Q: What does HSE06 give for monoclinic Pb2CdSeS2 (space group C2/c) (remark: doubtful: it includes the strain energy of another functional's geometry)?
A: The enthalpy of mixing ΔH_mix from the Immm end members Pb2CdS3 and Pb2CdSe3 is 1.965 meV per atom.